DFT results

* rock-salt indium mononitride [Fm-3m]: DFT (r2SCAN) Hill-averaged Poisson ratio 0.260, aggregate compressional wave velocity V_P 6.229 km/s, v_t (polycrystal) 3.550 km/s, Θ_D (elastic) 503.8 K [lab value: InN (wurtzite, P63mc): Debye temperature 660 K (calorimetric, calorimetry)]